Formula; Case; Method; Remark; Result
NO(ads) on TiN(111) with oxygen termination (1 ML, next nitrogen sites) and an H:O ratio of 1:3 in the terminating layer, H being bound to O; adsorbed without dissociation, 1.08/nm²; vdW-DF2; "an idealized termination; a bond of the surface opens"; shortest adsorbate–surface O–Ti distance 1.89 angstrom
tBuOH adsorbed on bare C54-TiSi2(001); adsorbed without dissociation, 0.64/nm²; r2SCAN+rVV10; "the thin slab distorts; the surface is metastable, as it has a lower form"; "shortest adsorbate–surface O–Ti distance 2.15 angstrom; maximum change in C–O bond length upon adsorption 0.036 angstrom"